GeMg2P4Sn (I-4) by r2SCAN -> main component V_zz of the EFG tensor at Sn -0.21 ×10²¹ V/m², (V_xx − V_yy)/V_zz at the Sn site 0.00, main component V_zz of the EFG tensor at Ge 0.50 ×10²¹ V/m², (V_xx − V_yy)/V_zz at the Ge site 0.00, absolute value of the nuclear quadrupole coupling constant of germanium 2.37 MHz, maximum germanium nuclear quadrupole resonance (NQR) frequency 0.396 MHz
Li2SrI4 (C2/m) by r2SCAN+rVV10 -> main component V_zz of the EFG tensor at Li -0.037 ×10²¹ V/m², (V_xx − V_yy)/V_zz at the Li site 0.94, absolute value of the nuclear quadrupole coupling constant of lithium 0.036 MHz, maximum lithium nuclear quadrupole resonance (NQR) frequency 0.020 MHz, main component V_zz of the EFG tensor at Sr 1.92 ×10²¹ V/m², (V_xx − V_yy)/V_zz at the Sr site 0.49
BaYbCdSb2 (Cmc21) by r2SCAN+rVV10 -> main component V_zz of the EFG tensor at Ba -2.54 ×10²¹ V/m², (V_xx − V_yy)/V_zz at the Ba site 0.80, absolute value of the nuclear quadrupole coupling constant of barium 14.5 MHz, maximum barium nuclear quadrupole resonance (NQR) frequency 7.98 MHz, main component V_zz of the EFG tensor at Cd 5.47 ×10²¹ V/m², (V_xx − V_yy)/V_zz at the Cd site 0.65
CsMg2Rb3Sn2 (Pm) by r2SCAN -> main component V_zz of the EFG tensor at Cs -4.76 ×10²¹ V/m², (V_xx − V_yy)/V_zz at the Cs site 0.13, absolute value of the nuclear quadrupole coupling constant of cesium 0.395 MHz, maximum cesium nuclear quadrupole resonance (NQR) frequency 0.084 MHz, main component V_zz of the EFG tensor at Mg -4.04 ×10²¹ V/m², (V_xx − V_yy)/V_zz at the Mg site 0.11
BDy5Ge3 (P6_3/mcm) by r2SCAN -> main component V_zz of the EFG tensor at Ge 8.60 ×10²¹ V/m², (V_xx − V_yy)/V_zz at the Ge site 0.28, absolute value of the nuclear quadrupole coupling constant of germanium 40.8 MHz, maximum germanium nuclear quadrupole resonance (NQR) frequency 6.75 MHz, main component V_zz of the EFG tensor at B 0.59 ×10²¹ V/m², (V_xx − V_yy)/V_zz at the B site 0.00
CaPd2SnSb (P4/nmm) by r2SCAN -> main component V_zz of the EFG tensor at Ca 0.68 ×10²¹ V/m², (V_xx − V_yy)/V_zz at the Ca site 0.00, absolute value of the nuclear quadrupole coupling constant of calcium 0.671 MHz, maximum calcium nuclear quadrupole resonance (NQR) frequency 0.144 MHz, main component V_zz of the EFG tensor at Sn -9.97 ×10²¹ V/m², (V_xx − V_yy)/V_zz at the Sn site 0.00
CaPRbS4 (P2_1/m) by r2SCAN+rVV10 -> main component V_zz of the EFG tensor at Rb 3.00 ×10²¹ V/m², (V_xx − V_yy)/V_zz at the Rb site 0.52, absolute value of the nuclear quadrupole coupling constant of rubidium 9.68 MHz, maximum rubidium nuclear quadrupole resonance (NQR) frequency 5.06 MHz, main component V_zz of the EFG tensor at Ca 1.67 ×10²¹ V/m², (V_xx − V_yy)/V_zz at the Ca site 0.77
Rb3Ag2CaF9 (P-3m1) by r2SCAN -> main component V_zz of the EFG tensor at Ag 4.33 ×10²¹ V/m², (V_xx − V_yy)/V_zz at the Ag site 0.03, main component V_zz of the EFG tensor at Ca 0.68 ×10²¹ V/m², (V_xx − V_yy)/V_zz at the Ca site 0.64, absolute value of the nuclear quadrupole coupling constant of calcium 0.668 MHz, maximum calcium nuclear quadrupole resonance (NQR) frequency 0.137 MHz
Ce3K4NaS8 (R-3m) by r2SCAN+rVV10 -> main component V_zz of the EFG tensor at Na 0.35 ×10²¹ V/m², (V_xx − V_yy)/V_zz at the Na site 0.00, absolute value of the nuclear quadrupole coupling constant of sodium 0.888 MHz, maximum sodium nuclear quadrupole resonance (NQR) frequency 0.444 MHz
CrAsTe4 (P2/m) by r2SCAN+rVV10 -> main component V_zz of the EFG tensor at Cr -1.84 ×10²¹ V/m², (V_xx − V_yy)/V_zz at the Cr site 0.11, absolute value of the nuclear quadrupole coupling constant of chromium 6.67 MHz, maximum chromium nuclear quadrupole resonance (NQR) frequency 3.34 MHz, main component V_zz of the EFG tensor at As 2.71 ×10²¹ V/m², (V_xx − V_yy)/V_zz at the As site 0.24
Ag4Y (I4/m) by r2SCAN -> main component V_zz of the EFG tensor at Y -3.64 ×10²¹ V/m², (V_xx − V_yy)/V_zz at the Y site 0.00, main component V_zz of the EFG tensor at Ag -4.83 ×10²¹ V/m², (V_xx − V_yy)/V_zz at the Ag site 0.30
LaRuSn2 (P2_1/m) by r2SCAN -> main component V_zz of the EFG tensor at La 6.32 ×10²¹ V/m², (V_xx − V_yy)/V_zz at the La site 0.68, absolute value of the nuclear quadrupole coupling constant of lanthanum 31.5 MHz, maximum lanthanum nuclear quadrupole resonance (NQR) frequency 6.42 MHz, main component V_zz of the EFG tensor at Ru -5.59 ×10²¹ V/m², (V_xx − V_yy)/V_zz at the Ru site 0.45
Ti4CON2 (P2/m) by r2SCAN -> main component V_zz of the EFG tensor at C -0.22 ×10²¹ V/m², (V_xx − V_yy)/V_zz at the C site 0.51, main component V_zz of the EFG tensor at O -0.35 ×10²¹ V/m², (V_xx − V_yy)/V_zz at the O site 0.56, absolute value of the nuclear quadrupole coupling constant of oxygen 0.219 MHz, maximum oxygen nuclear quadrupole resonance (NQR) frequency 0.062 MHz
Ba3FSb2 (Cmcm) by r2SCAN+rVV10 -> main component V_zz of the EFG tensor at F -0.45 ×10²¹ V/m², (V_xx − V_yy)/V_zz at the F site 0.43
Ag2AuTe2 (C2/m) by r2SCAN+rVV10 -> main component V_zz of the EFG tensor at Ag -8.23 ×10²¹ V/m², (V_xx − V_yy)/V_zz at the Ag site 0.08, main component V_zz of the EFG tensor at Te -25.4 ×10²¹ V/m², (V_xx − V_yy)/V_zz at the Te site 0.03
AlCl4Hg2Tl (P1) by r2SCAN+rVV10 -> main component V_zz of the EFG tensor at Tl -16.0 ×10²¹ V/m², (V_xx − V_yy)/V_zz at the Tl site 0.56, main component V_zz of the EFG tensor at Al 0.56 ×10²¹ V/m², (V_xx − V_yy)/V_zz at the Al site 0.50, absolute value of the nuclear quadrupole coupling constant of aluminum 1.99 MHz, maximum aluminum nuclear quadrupole resonance (NQR) frequency 0.571 MHz
C18H15IO (P21) by r2SCAN+rVV10 -> main component V_zz of the EFG tensor at O -18.9 ×10²¹ V/m², (V_xx − V_yy)/V_zz at the O site 0.92, absolute value of the nuclear quadrupole coupling constant of oxygen 11.7 MHz, maximum oxygen nuclear quadrupole resonance (NQR) frequency 3.13 MHz, main component V_zz of the EFG tensor at I 107 ×10²¹ V/m², (V_xx − V_yy)/V_zz at the I site 0.04
BrN2Nd3Se (Pnma) by r2SCAN+rVV10 -> main component V_zz of the EFG tensor at Se 3.21 ×10²¹ V/m², (V_xx − V_yy)/V_zz at the Se site 0.74, main component V_zz of the EFG tensor at Br -4.92 ×10²¹ V/m², (V_xx − V_yy)/V_zz at the Br site 0.35, absolute value of the nuclear quadrupole coupling constant of bromine 36.7 MHz, maximum bromine nuclear quadrupole resonance (NQR) frequency 18.7 MHz
OTi3Zn2 (P4_132) by r2SCAN -> main component V_zz of the EFG tensor at Ti 3.20 ×10²¹ V/m², (V_xx − V_yy)/V_zz at the Ti site 0.90, absolute value of the nuclear quadrupole coupling constant of titanium 19.1 MHz, maximum titanium nuclear quadrupole resonance (NQR) frequency 3.74 MHz, main component V_zz of the EFG tensor at Zn -2.87 ×10²¹ V/m², (V_xx − V_yy)/V_zz at the Zn site 0.00
CuMg2N (Cmcm) by r2SCAN -> main component V_zz of the EFG tensor at Cu 2.80 ×10²¹ V/m², (V_xx − V_yy)/V_zz at the Cu site 0.85, absolute value of the nuclear quadrupole coupling constant of copper 14.9 MHz, maximum copper nuclear quadrupole resonance (NQR) frequency 8.31 MHz, main component V_zz of the EFG tensor at N -2.61 ×10²¹ V/m², (V_xx − V_yy)/V_zz at the N site 0.41
CaMgO4Zn2 (I-42m) by r2SCAN -> main component V_zz of the EFG tensor at O 6.41 ×10²¹ V/m², (V_xx − V_yy)/V_zz at the O site 0.85, absolute value of the nuclear quadrupole coupling constant of oxygen 3.97 MHz, maximum oxygen nuclear quadrupole resonance (NQR) frequency 1.08 MHz
As4GeTe7 (P-3m1) by r2SCAN+rVV10 -> main component V_zz of the EFG tensor at Ge 0.95 ×10²¹ V/m², (V_xx − V_yy)/V_zz at the Ge site 0.00, absolute value of the nuclear quadrupole coupling constant of germanium 4.51 MHz, maximum germanium nuclear quadrupole resonance (NQR) frequency 0.751 MHz
Cu4InAl (F-43m) by r2SCAN -> main component V_zz of the EFG tensor at Cu -7.15 ×10²¹ V/m², (V_xx − V_yy)/V_zz at the Cu site 0.00, absolute value of the nuclear quadrupole coupling constant of copper 38.0 MHz, maximum copper nuclear quadrupole resonance (NQR) frequency 19.0 MHz, main component V_zz of the EFG tensor at In 0.00 ×10²¹ V/m², main component V_zz of the EFG tensor at Al 0.00 ×10²¹ V/m²
Ag4Ba2GaZn3 (P-4m2) by r2SCAN -> main component V_zz of the EFG tensor at Ba 2.13 ×10²¹ V/m², (V_xx − V_yy)/V_zz at the Ba site 0.86, absolute value of the nuclear quadrupole coupling constant of barium 12.2 MHz, maximum barium nuclear quadrupole resonance (NQR) frequency 6.79 MHz, main component V_zz of the EFG tensor at Ga -1.50 ×10²¹ V/m², (V_xx − V_yy)/V_zz at the Ga site 0.00
Bi2NSeSr6 (P2_1/c) by r2SCAN+rVV10 -> main component V_zz of the EFG tensor at Bi 10.5 ×10²¹ V/m², (V_xx − V_yy)/V_zz at the Bi site 0.91, absolute value of the nuclear quadrupole coupling constant of bismuth 107 MHz, maximum bismuth nuclear quadrupole resonance (NQR) frequency 16.5 MHz, main component V_zz of the EFG tensor at N -0.60 ×10²¹ V/m², (V_xx − V_yy)/V_zz at the N site 0.70
Sn2TaNbTe4 (P-6m2) by r2SCAN+rVV10 -> main component V_zz of the EFG tensor at Nb -5.06 ×10²¹ V/m², (V_xx − V_yy)/V_zz at the Nb site 0.00, absolute value of the nuclear quadrupole coupling constant of niobium 39.2 MHz, maximum niobium nuclear quadrupole resonance (NQR) frequency 6.53 MHz
RbNa2AlF6 (P21/c) by r2SCAN -> main component V_zz of the EFG tensor at Rb 4.19 ×10²¹ V/m², (V_xx − V_yy)/V_zz at the Rb site 0.05, absolute value of the nuclear quadrupole coupling constant of rubidium 13.5 MHz, maximum rubidium nuclear quadrupole resonance (NQR) frequency 6.77 MHz, main component V_zz of the EFG tensor at Na 0.75 ×10²¹ V/m², (V_xx − V_yy)/V_zz at the Na site 0.73
Tl3PbCl5 (P41) by r2SCAN+rVV10 -> main component V_zz of the EFG tensor at Pb 7.67 ×10²¹ V/m², (V_xx − V_yy)/V_zz at the Pb site 0.12
RhSi2Sr (Cmcm) by r2SCAN -> main component V_zz of the EFG tensor at Si 2.87 ×10²¹ V/m², (V_xx − V_yy)/V_zz at the Si site 0.40
AsN2S2Y6 (C2/m) by r2SCAN -> main component V_zz of the EFG tensor at As 4.87 ×10²¹ V/m², (V_xx − V_yy)/V_zz at the As site 0.67, absolute value of the nuclear quadrupole coupling constant of arsenic 36.6 MHz, maximum arsenic nuclear quadrupole resonance (NQR) frequency 19.6 MHz, main component V_zz of the EFG tensor at N -0.60 ×10²¹ V/m², (V_xx − V_yy)/V_zz at the N site 0.26
C7H3NO6U (P2_1/c) by r2SCAN+rVV10 -> main component V_zz of the EFG tensor at U 107 ×10²¹ V/m², (V_xx − V_yy)/V_zz at the U site 0.17, main component V_zz of the EFG tensor at N -7.34 ×10²¹ V/m², (V_xx − V_yy)/V_zz at the N site 0.20, absolute value of the nuclear quadrupole coupling constant of nitrogen 3.63 MHz, maximum nitrogen nuclear quadrupole resonance (NQR) frequency 2.90 MHz
Nb5S2 (C2/c) by r2SCAN -> main component V_zz of the EFG tensor at S 1.62 ×10²¹ V/m², (V_xx − V_yy)/V_zz at the S site 0.37, absolute value of the nuclear quadrupole coupling constant of sulfur 2.73 MHz, maximum sulfur nuclear quadrupole resonance (NQR) frequency 1.39 MHz